Simulation summary

- AlH(CH3)2/Al-terminated RuAl(100) with an F precoverage of 13.0 nm⁻², simulation cell of 1.07 nm² in the surface plane: rev-vdW-DF2 (remark: the surface itself rearranges) net QTAIM charge on the adsorbate 0.14 e, adsorption-induced work function change -0.66 eV, top harmonic vibrational frequency of the adsorbed species 3056 cm⁻¹